crystal & functional & remark & result \\
\hline
P63mc BeO(10-10) on Pnma YAlO3(110) & r2SCAN+rVV10 & - & work of separation 1.90 J/m²; shortest distance across 1.63 Å; interface dipole 1.90 eV \\
Fm3̄m barium fluoride (111) with a Fm3̄m triiron silicide (111) overlayer & r2SCAN+rVV10 with HSE06 band edges & this method failed a lab check: a barrier's change between two metals on one substrate & electron barrier 2.18 eV; hole barrier 6.66 eV \\
Fd3̄m LaNi₂ (100)/P3̄1m calcium metaantimonate (101̄2) interface & r2SCAN+rVV10 & this method failed a lab check: work of separation & work of separation 3.49 J/m² \\
I4₁/amd tin (110)/P4/nmm zirconium silicon sulfide (001) interface & r2SCAN+rVV10 & - & work of separation 0.414 J/m²; shortest distance across 2.88 Å; contact potential -0.300 eV \\
Fm-3m ScSb(100) on Fm-3m TiN(100) & r2SCAN+rVV10 & - & work of separation 1.21 J/m²; shortest distance across 2.38 Å; contact potential 1.49 eV \\
Pm3̄m barium zirconate (100) with a P6̄m2 niobium nitride (101̄0) overlayer & r2SCAN+rVV10 with HSE06 band edges & this method failed a lab check: a barrier's change between two metals on one substrate & electron barrier 2.01 eV; hole barrier 2.67 eV \\
Pnma NdRhO₃ (100) with a P6/mmm tantalum diboride (101̄1) overlayer & r2SCAN+rVV10 with HSE06 band edges & this method failed a lab check: a barrier's change between two metals on one substrate; 4f levels left out & electron barrier 1.03 eV; hole barrier 1.24 eV \\
interface between gold (111) and sodium fluoride (001) & r2SCAN+rVV10 with HSE06 band edges & - & electron barrier 5.02 eV \\
Pnma platinum monogermanide (001)/Fm3̄m gold (100) interface, fit 3 & r2SCAN+rVV10 & - & work of separation 2.07 J/m²; shortest distance across 2.46 Å; contact potential -0.395 eV \\
P6₃/mmc carbon (0001)/R3̄m Ba₃Nb₂O₈ (0001) interface & r2SCAN+rVV10 & - & shortest distance across 3.21 Å; interface dipole 0.121 eV \\
Pnma AlO2H(100) on Fd-3m Si(100) & r2SCAN+rVV10 & - & shortest distance across 1.51 Å; interface dipole -1.51 eV \\
P6₃/mmc molybdenum disulfide (0001)/Fm3̄m lead fluoride (111) stack & r2SCAN+rVV10 with HSE06 band edges & - & valence offset (film less substrate) 1.78 eV; conduction offset (film less substrate) -2.20 eV \\
interface between platinum (001) and yttrium oxyfluoride (0001) & r2SCAN+rVV10 & - & spacing 2.49 Å \\
Fm3̄m sodium selenide (110)/C2/c bismuth vanadate (111̄) interface & r2SCAN+rVV10 & - & work of separation 0.791 J/m²; shortest distance across 2.21 Å; interface dipole 0.0452 eV \\
Cmce Bi2TeO6(110) on P-4m2 Si3Ge(210) [diamond structure (310)] & r2SCAN+rVV10 & - & work of separation 3.84 J/m²; shortest distance across 1.61 Å; interface dipole 0.174 eV \\
Ccce AuSn₄ (110)/Cmcm thallium iodide (001) interface & r2SCAN+rVV10 & - & shortest distance across 3.01 Å; interface dipole 0.0714 eV \\
P3̄1m calcium metaantimonate (101̄2) with an I4/mmm titanium trialuminide (112) overlayer & r2SCAN+rVV10 with HSE06 band edges & this method failed a lab check: a barrier's change between two metals on one substrate & electron barrier 0.545 eV; hole barrier 4.26 eV \\
Fd-3m LiGa(100) on Pm-3n Mo3Ge(100) & r2SCAN+rVV10 & - & work of separation 3.08 J/m²; shortest distance across 2.46 Å; contact potential -0.300 eV \\
I4₁/amd tin (110)/Pm3̄m potassium zinc fluoride (100) interface & r2SCAN+rVV10 & this method failed a lab check: work of separation & work of separation 0.454 J/m² \\
F4̄3m indium arsenide (100)/C2/m gallium oxide (100) stack & r2SCAN+rVV10 with HSE06 band edges & - & valence offset (film less substrate) 3.35 eV; conduction offset (film less substrate) -0.522 eV \\
P6₃/mmc lanthanum fluoride selenide (0001)/F4̄3m indium arsenide (111)A stack & r2SCAN+rVV10 with HSE06 band edges & - & valence offset (film less substrate) -0.610 eV; conduction offset (film less substrate) 1.55 eV \\
Fm3̄m aluminum (110)/Fm3̄m Co₂MnGe (110) interface & r2SCAN+rVV10 & - & work of separation 3.35 J/m²; shortest distance across 2.40 Å; contact potential -0.446 eV \\
Im-3m Mo(110) on P4/nmm BaHfN2(001) & r2SCAN+rVV10 & - & shortest distance across 3.37 Å; interface dipole 2.50 eV \\
1L-indium oxybromide/1L-arsenene & r2SCAN+rVV10 & - & binding energy 10.1 meV/Å²; spacing 3.56 Å; interface dipole -0.00124 eV \\